Simulation summary

## a-InGaZnO (In:Ga:Zn = 1:3:6), O atom (bonded to 1 In, 1 Ga and 2 Zn; 3.99 Å from the defect) at interstitial H (charge +1; as a hydroxyl; nearest metals Zn at 2.4 Å, Zn at 2.5 Å, Zn at 2.7 Å, Ga at 2.9 Å and In at 2.9 Å)
DFT (r2SCAN) results
remark: not checked against measurements; a learned potential made the glass; without the cell's charged background, about 0.2 eV higher per unit of positive charge; with the core hole its sign may differ
initial-state O 1s binding-energy shift (relative to its element's mean in the defect-free film): 0.18 eV
initial-state O 1s binding-energy shift (relative to the same atom without the defect): 0.17 eV

## the reaction BBB* → B2* + B* on Si-terminated tetragonal WSi2(112)
harmonic transition-state theory on r²SCAN+rVV10//rev-vdW-DF2 results
remark: the same calculation in rev-vdW-DF2 missed its lab check on barriers; an adsorbed atom has sunk below the surface; the surface itself rearranges; a lower path, on which other bonds change too, may exist; only an estimate, as no saddle converged
log10 of the backward rate constant in s⁻¹ (300 °C, per site at unit coverages): 5.2

## the reaction star-C4* → CCC* + C* on Si-terminated CoSi2(111), star-C4: three bare carbon atoms around a fourth
rev-vdW-DF2 results
remark: this method missed its lab check; the surface itself rearranges
activation barrier from the adsorbed reactant: 1.32 eV

## gaseous La(SiH3)Cl2, name: dichloro(silyl)lanthanum
ωB97M-V without VV10//ωB97X-D3(BJ) results
remark: not checked against measurements
mean static electronic polarizability: 17.0 Å³

## amorphous Si3N4 surface with 4.3 NH2 nm⁻² and 4.3 NH nm⁻², bis(ethylbenzene)molybdenum adsorbed, A = 1.16 nm² per cell
r²SCAN+rVV10 results
remark: crowded by its periodic images; one patch of a glass that a learned potential made; the slab has a lower form
change in the cell's dipole moment on adsorption (positive if its positive end points outward): -0.03 e Å
zero-point correction to the adsorption energy: 0.02 eV
harmonic entropy of adsorption (250 °C, 1 bar): -192 J/(mol K)

## the gas-phase dissociative electron attachment e⁻ + PH2I → PHI + H⁻
B2GP-PLYP-D3(BJ)//ωB97X-D3(BJ) results
remark: not checked against measurements
thermochemical threshold energy at 0 K: 2.65 eV

## non-crystalline Ga-Zn oxide of metal composition Ga:Zn = 1:1, Ga atom (bonded to 5 O; 2.44 Å from the defect) at interstitial H (charge -1; as H on metal; nearest metals Zn at 1.6 Å, Ga at 2.2 Å, Ga at 2.4 Å, Ga at 2.9 Å and Ga at 3.0 Å)
LAK on r²SCAN geometries results
remark: such values missed their lab check; a learned potential made the glass; usually not the lowest form at this charge
quadrupole coupling C_Q of ⁷¹Ga: 21.8 MHz

## Mo(110), with half a layer of O in threefold hollows (2×1), etch step *Mo + *OH + HCl(g) → *Mo-Cl + H2O(g) (HCl turning OH into H2O; once the site has reacted with 1 HCl), surface area of 1.12 nm² per cell
r²SCAN+rVV10 results
remark: not checked against measurements; a better way to the gas may need less
desorption energy of the gaseous product: 0.83 eV

## hexagonal La2O3 with a bare (0001) surface, surface O atom (bonded to 3 La, and to Hf of the adsorbate; 0.5 Å above the adsorbate-free surface's top heavy atom) beside the adsorbed product of the step HfCl4 → HfCl3* + Cl*, surface coverage 0.83 nm⁻²
PBEsol ΔSCF on r²SCAN+rVV10 geometries results
remark: its lab check passed, but had no case like this; the substrate's O line converged slowly; the product may have lower forms; a little less sure, as it converged slowly
core-level O 1s binding-energy shift (relative to the substrate's own line): 0.91 eV

## Ti (single atom) / free-standing pristine 1L GaS
r²SCAN+rVV10 results
remark: this method missed its lab check; the highest hop lies on one face, not in the crossing
energy relative to the free atom (at the transition state for passing through): -1.18 eV
energy relative to bulk Ti (at the transition state for passing through): 3.70 eV

## Si0.5Ge0.5(100), with OH on each dimer's Si and H on its Ge, on alternate sides of the row, etch step (*Ge)(*GeH)(*Si)Si(OH) + HF(g) → (*GeH)(*Si)SiF(OH) + *GeH (HF breaking the Si-Ge back bond), at the Si that starts bonded to O at 1.66, Si at 2.36, Ge at 2.39 and Ge at 2.47 Å, whose 2.39 Å bond breaks, 1.22 nm² cell
r²SCAN+rVV10 results
remark: its k-points omit Γ, so the gap may be too wide; one random arrangement of the alloy
highest occupied level of the slab (before the step, relative to vacuum): -4.72 eV
lowest unoccupied level of the slab (before the step, relative to vacuum): -3.24 eV

## am-InGaZnO4, In atom (with a share of the trapped electrons; neighbours O at 2.09, 2.11, 2.18 and 2.39 Å; nearest metal In at 2.68 Å; 4.05 Å from the defect) at interstitial H (charge -1; as a hydroxyl; nearest metals Ga at 2.5 Å, Zn at 2.7 Å, In at 3.0 Å, In at 3.2 Å and Zn at 3.6 Å)
HSE06 on r²SCAN geometries results
remark: such values missed their lab check, which had only other elements; a learned potential made the glass; metals trap two of the electrons, and in HSE06 such forms are almost never as stable as charge +1; includes a lasting rearrangement of the glass
quadrupole coupling C_Q of ¹¹⁵In: -315 MHz
field-gradient asymmetry η: 0.76

## otherwise clean Si(001)-(2×1) with one subsurface P atom directly below the reaction site, reaction GeH3* → GeH2* + H* (decomposition of an adsorbed fragment; the group's H moves to a surface Si atom that is three or more bonds from its site, and its Ge atom bonds to a surface Si atom that is two bonds from its site) at the two atoms of one dimer (Si-GeH3 and Si-H), A = 2.36 nm² per surface cell
r²SCAN+rVV10 results
remark: a bare dimer is flat rather than buckled in some state
zero-point correction to the reaction energy: 0.02 eV

## bare α-Al2O3(0001), C atom (in C4H12NSi; bonded to 3 H and N; one of 2 alike) of the adsorbed product of the step SiMe2(NMe2)2 → SiMe2(NMe2)* + NMe2*, coverage 0.73 per nm²
r²SCAN on r²SCAN+rVV10 geometries results
remark: the product may have lower forms
Bader charge of C (ground state): 0.26 e
Bader charge of C (with the core hole, counting its charge): -0.80 e
adsorbate's gain of Bader electrons with the core hole (which overstates the charge transfer): 0.11
range of the initial-state C 1s shifts over the like atoms (highest less lowest): 0.25 eV

## the reaction Ru(CH2CHCHCH)(PhEt)* → Ru(PhEt)* + CH2CHCHCH* on Ru(10-11), PhEt: ethylbenzene
rev-vdW-DF2 results
remark: this method missed its lab check; the saddle has no imaginary mode on a rigid slab; the barrier may be too low, as DFT didn't follow the whole path
activation barrier from the adsorbed reactant: 0.29 eV

## zinc-blende SiC (3C, F-43m) containing 4.5×10²⁰ B atoms/cm³ in place of 0.926% of the Si atoms, without spin-orbit coupling, periodic arrangement of neutral dopant atoms, undoped bulk r2SCAN cell dimensions
DFT (r2SCAN) results
remark: not checked against measurements
Fermi level below the valence band edge (undoped host with as many holes in rigid bands): 0.066 eV
density of states at the Fermi level (undoped host with as many holes in rigid bands): 9.5e+21 per eV per cm³

## (2×1) Si(100) with H on every dimer atom, one each, after 6.8 nm⁻² of the H is displaced by I, surface area of 1.18 nm² per cell
rev-vdW-DF2//r²SCAN+rVV10 results
remark: r2SCAN+rVV10 missed its lab check on level shifts
shift of the vacuum level from the unmodified surface (against the potential deep in the slab): 0.43 eV

## baddeleyite (O2Zr), O vacancy, O sublattice position coordinated by 3 Zr atoms, mean separation 2.09 Å, total spin magnetization 1 μB (charge state +1), 0 μB (charge state 0), metastable state of the 0 defect
HISS results
mass-weighted displacement ΔQ between the charge states (+1/0): 2.35 amu^½ Å
largest displacement of an atom between the charge states (+1/0): 0.17 Å

## amorphous SiO_x (x = 1.75) in a supercell of composition Si40O70, reaction Si-O + H2O → Si-OH + H-O of one molecule with one Si-O bond, for one 1.63 Å Si–O bond chosen for its low-energy transition state, attacked Si coordinated by 4 O, leaving O by 2 Si, Si–O–Si angle 137°
transition-state theory on r²SCAN+rVV10 results
remark: not checked against measurements; the glass is a bond-switching model; may be several orders of magnitude too high; no tunnelling or back reaction
log10 of the rate constant in s⁻¹ (once the molecule is beside the bond, 25 °C): -1.2
log10 of the rate per bond in s⁻¹ (in equilibrium with the gas at 1 bar, 25 °C): -1.2

## slab model of the orthorhombic Pca21 Hf0.5Zr0.5O2 (111) surface (free-standing, 6 cation layers), c-axis polarization, Hf and Zr occupying alternate planes, 1×2 lateral cell, adsorbed OH⁻ on the positive face and H⁺ on the negative face, each at a coverage of 2 per 91 Å²
one-shot HSE06 on r²SCAN+rVV10 orbitals and geometries results
remark: not checked against measurements; sensitive to the arrangement of H
change in ionisation energy from the bare film (from the bulk band edge, mean of both faces): -0.60 eV

## amorphous SiO2 with 4.1 OH per nm², carrying the product of O-H* + MoOCl4 → O-MoOCl3* + HCl, reaction MoOCl3* + H2 → MoHOCl2* + HCl, A = 1.45 nm² per cell
r²SCAN+rVV10 results
remark: one patch of a glass that a learned potential made; the slab has a lower form
Bader charge of the reacting Mo atom at the transition state: 2.57 e
Bader charge of the reacting Cl atom at the transition state: -0.49 e

## reaction Ru(tmm)(CO)3* → Ru(CH2C(CH)CH2)(CO)3* + H* on Al-terminated RuAl(100) precovered with 1.9 tmm per nm², 1.61 nm² cell, tmm: trimethylenemethane
harmonic transition-state theory on RPBE//rev-vdW-DF2 results
remark: may be too fast, as any rise to the separated fragments isn't counted; the reactant is unbound in this method, so this means little
log10 of the forward rate constant in s⁻¹ (200 °C): 1.0
log10 of the forward rate constant in s⁻¹ (300 °C): 3.1
log10 of the forward rate constant in s⁻¹ (400 °C): 4.6

## gas-phase reaction e + GeCl3(OAc) → GeCl3 + OAc⁺ + 2e with rearrangement of the cation
ωB97M-V//ωB97X-D3(BJ) results
remark: not checked against measurements
thermochemical threshold energy at 0 K: 11.40 eV

## dissociative electron attachment to gas-phase CHBrI2 yielding Br⁻ and CHI2
r²SCAN-D4//ωB97X-D3(BJ) results
remark: not checked against measurements
thermochemical threshold energy at 0 K: -0.99 eV

## Rh [Fm-3m], free-standing 0.67 nm thick (110) film, 5 atomic layers, with 9.8 N atoms/nm² adsorbed in an ordered layer on the top face, 300 K, current along [1-10]
DFT (r2SCAN) results
remark: not checked against measurements; magnetic here, unlike the bulk, perhaps spuriously; functionals differ widely on its moments
ballistic conductance per width (Fermi level shifted by -0.2 eV): 12.9 G₀/nm
ballistic conductance per width (Fermi level shifted by -0.1 eV): 12.1 G₀/nm
ballistic conductance per width (Fermi level shifted by +0.1 eV): 12.3 G₀/nm
ballistic conductance per width (Fermi level shifted by +0.2 eV): 11.9 G₀/nm

## the gas-phase dissociative electron attachment e⁻ + SiH3(NCO) → SiH3 + NCO⁻
CCSD(T)//ωB97X-D3(BJ) results
remark: not checked against measurements
thermochemical threshold energy at 0 K: 1.38 eV

## [Fe(OH)(H2O)5]+ (solvent: water), octahedral coordination, spin multiplicity 5
ωB97M-V/SMD//B3LYP-D4 with no outer waters results
Wiberg bond order from Fe to hydroxide: 0.38
lowest Wiberg bond order from Fe to water: 0.12
highest Wiberg bond order from Fe to water: 0.14

## NiAl [Pm-3m], under a constant hydrostatic pressure of 4 GPa, in tension along [100], other stresses relaxed, stress and strain counted from the hydrostatic state
DFT (r2SCAN) results
remark: past the first instability in r2SCAN
shortest Ni-Ni distance (among the unstrained crystal's neighbours, at the highest stress): 2.5 Å
longest Ni-Ni distance (among the unstrained crystal's neighbours, at the highest stress): 4.62 Å
shortest Al-Al distance (among the unstrained crystal's neighbours, at the highest stress): 2.5 Å
longest Al-Al distance (among the unstrained crystal's neighbours, at the highest stress): 4.62 Å
shortest Ni-Al distance (among the unstrained crystal's neighbours, at the highest stress): 2.91 Å
longest Ni-Al distance (among the unstrained crystal's neighbours, at the highest stress): 2.91 Å

## cleavage of the Si-O bond in the HSQ model cluster SiH2(OH)-OSiH3 by aqueous F⁻, 3 extra explicit H2O, [etchant] = 1 M, associative pathway
LC-ωPBE-D3(BJ)/SMD//B3LYP-D4 results
remark: this method missed its lab check; no saddle was found, so a constrained structure stands in for it
Gibbs energy of the second transition state relative to the separated reactants (Si-O breaks, 25 °C): 70.2 kJ/mol

## neutral Be atom interacting with a neutral Lu atom in vacuum, for the lowest-energy unrestricted determinant found
scalar-relativistic LDA results
remark: unlike r2SCAN's
net number of unpaired spins (0.3 Å apart): 1
net number of unpaired spins (0.35 Å apart): 1

## lone copper adatom at a B step on Cu(111) whose edge has cobalt in every second site
RPBE results
remark: the same calculation in r2SCAN+rVV10 missed its lab check on barriers; the added element's arrangement is assumed
hopping barrier on the upper terrace: 0.059 eV
hopping barrier along the step's foot: 0.306 eV
barrier for descending the step by a hop, from its upper edge: 0.308 eV
Ehrlich-Schwoebel barrier by a hop (descent saddle less terrace saddle): 0.145 eV
barrier for descending the step by exchange, from its upper edge: 0.145 eV
Ehrlich-Schwoebel barrier by exchange (descent saddle less terrace saddle): -0.018 eV

## HfCp2Cl2 adsorbed on hydroxylated monoclinic HfO2(-111), with 2.3 terminal OH and 2.3 bridging OH per nm², non-dissociative adsorption, θ = 0.76 nm⁻²
RPBE-D3//r²SCAN+rVV10 results
remark: not checked against measurements
adsorption energy (negative if bound): -1.30 eV